Calculated properties

When the ligand transfer F* + Ga(CH3)3 → CH3* + GaF(CH3)2, which hands CH3 to a top Hf atom (originally bonded to 5 F and 3 O) on fluorinated (-111)-oriented slab of monoclinic HfO$_{2}$ with 18.3 × 10¹⁴ fluorine atoms per cm² (1.31 nm² supercell) is calculated with rev-vdW-DF2//r²SCAN+rVV10 (remark: not checked against measurements; the starting site has a lower form; the surface is metastable, as it has a lower form), the energy of the lowest-energy bound state located relative to the separated reactants is -0.99 eV and the reaction energy from the strongest-bound state located to the separated products is 1.96 eV.

When the ligand transfer F* + Al(NMe2)3 → NMe2* + AlF(NMe2)2, which hands NMe2 to the added Al atom (originally bonded to 5 F) on α-AlF$_{3}$(01-12) with a single AlF$_{3}$ ad-unit (1.92 nm² supercell) is calculated with r²SCAN+rVV10 (remark: not checked against measurements), the energy of the lowest-energy bound state located relative to the separated reactants is -3.12 eV.

When the ligand transfer F* + Al(C2H5)3 → C2H5* + AlF(C2H5)2, which hands C2H5 to a top Al atom (originally bonded to 2 O and 2 F) on fluorinated α-Al2O3(0001), with 10.2 F per nm² (1.37 nm² cell) is calculated with HSE06-D3(BJ)//r²SCAN+rVV10 (remark: not checked against measurements; the starting site has a lower form), the energy of the lowest-energy bound state located relative to the separated reactants is -2.61 eV and the reaction energy from the strongest-bound state located to the separated products is 2.05 eV.

We ran rev-vdW-DF2//r²SCAN+rVV10 on the ligand transfer F* + SiBr(CH3)3 → Br* + SiF(CH3)3, which hands Br to a top La atom (originally bonded to 9 F) on LaF$_{3}$ (0001) surface (1.33 nm² supercell) (remark: not checked against measurements) and found that its energy of the lowest-energy bound state located relative to the separated reactants is -1.20 eV and its reaction energy from the strongest-bound state located to the separated products is 0.66 eV.

When the ligand transfer F* + SiBr(CH3)3 → Br* + SiF(CH3)3, which hands Br to a top Ga atom (originally bonded to 3 F and 2 O) on fluorinated β-Ga2O3(010), with 11.6 F per nm² (1.37 nm² cell) is calculated with r²SCAN+rVV10 (remark: not checked against measurements; the surface is metastable, as it has a lower form), the energy of the lowest-energy bound state located relative to the separated reactants is -2.20 eV.

We ran r²SCAN+rVV10 on the ligand transfer F* + Al(C2H5)3 → C2H5* + AlF(C2H5)2, which hands C2H5 to a top Zn atom (originally bonded to 4 F and 1 O) on fluorinated wurtzite ZnO(10-10), with 11.9 F per nm² (1.34 nm² cell) (remark: not checked against measurements; the surface is metastable, as it has a lower form) and found that its energy of the lowest-energy bound state located relative to the separated reactants is -2.62 eV and its reaction energy from the strongest-bound state located to the separated products is 1.98 eV.